We ran HSE06 hybrid DFT on orthorhombic Tl₃NbP₂Cl₂ (space group #42) and found that its theoretical energy band gap is 1.44 eV.

We ran HSE06 hybrid DFT on monoclinic Cu₂B₂S₃Se (space group #7) and found that its theoretical energy band gap is 2.55 eV.

When MgCdSTe (space group R3m) is calculated with HSE06 hybrid DFT, the theoretical energy band gap is 1.21 eV.

When CrB-type niobium monoboride (+2% [100] uniaxial strain, lateral dimensions fixed) is calculated with r2SCAN meta-GGA, the theoretical energy band gap is 0.00 eV. Experimentally, unstrained NbB (B_f, Cmcm) has a band gap of 0 eV (a metal, no gap).

When tetragonal AgCu₂AsSe₄ (space group #121) is calculated with DFT-LDA, the theoretical energy band gap is 0.00 eV.

We ran GGA-PBEsol on orthorhombic CuPt₂CoAl₄ (space group #65) and found that its theoretical energy band gap is 0.00 eV.

When Mn2NbVO8 (space group P2/m) is calculated with r2SCAN meta-GGA, the theoretical energy band gap is 0.00 eV.

When monoclinic tetraiodomethane (space group #15) (pressurized to 8 GPa) is calculated with RS-DDH, the theoretical energy band gap is 1.12 eV.

When NdOI (space group P4/nmm) (on the lattice of NdOAt) is calculated with rVV10 (remark: doubtful), the theoretical energy band gap is 0.59 eV.

We ran HSE06+D3 on monoclinic C₁₀H₉BrClNO₂ (space group #4) (pressurized to 4 GPa) and found that its theoretical energy band gap is 4.74 eV.

We ran WC on tetragonal V₂Pt₃Zn (space group #123) ((110) biaxial strain, ε = +1.6%) and found that its theoretical energy band gap is 0.00 eV.

When monoclinic C₄H₁₀F₄SiS₂ (space group #14) is calculated with HSE06+D3, the theoretical energy band gap is 6.68 eV.

We ran SCAN on orthorhombic Sr₂Pd₂Al (space group #43) ((001) biaxial strain, ε = +2%) and found that its theoretical energy band gap is 0.00 eV.

When MgSn3PbSe5 (space group Cm) (+1% uniaxial strain along [001]) is calculated with HSE06 hybrid DFT, the theoretical energy band gap is 0.39 eV.

When trigonal CsPdO₆Cl (space group #149) is calculated with DD-r2SCANH, the theoretical energy band gap is 3.62 eV.

We ran HSE06 hybrid DFT on Ti2Nb6C4AsP3 (space group Cm) and found that its theoretical energy band gap is 0.00 eV.